crystal; space group; method; mass per unit volume [g/cm3]; energy above the convex hull of competing phases [meV per atom]; cohesive energy E_c [eV per atom]
silver fluoride (AgF3); #14; DFT-r2SCAN; 4.80; 18; 2.52